With LDA, we obtain for Ca2Ga3Si (space group Cm) a mean atomic volume of 19.5 A^3/atom.

Calculations on In2SSeTe (space group Cc) with SevenNet-l3i5 (machine-learned potential) yield a mean atomic volume of 37.1 A^3/atom.

Calculations on AuIn2Sn (space group I-4m2) with r2SCAN yield a mean atomic volume of 23.5 A^3/atom.

With MACE-MPA-0 (machine-learned potential), we obtain for Ge2NbSb2Zr (space group P4mm) a mean atomic volume of 20.1 A^3/atom.